Calculated properties

According to PBEsol, the (100) surface plane of HfO4Ti [I-4m2] (film thickness 5.8 Å) has an electron affinity of 4.1 eV.
According to HSE06@PBE, a two-dimensional (2D) nanosheet of MoSSe [P63mc] (2 monolayers) (remark: doubtful) has an electron affinity of 4.6 eV.